Formula, Symmetry, System, Functional, Minimum optical phonon frequency ω_min at the Γ point (imaginary modes negative) [cm^-1]
In3AuSb4, No. 121, in the unit cell of In3GaSb4, MACE-MPA-0 (machine-learned potential), 40.40
AgSn2Te3, No. 71, +2% [010] uniaxial strain, PET-MAD-S 1.6 (machine-learned potential), -35.56
Ta2Pb, No. 139, -3.6% equibiaxial strain in (110), MACE-MPA-0 (machine-learned potential), 109.3
AgCuAl2Se4, I-42m, -, DFT-r2SCAN, 55.38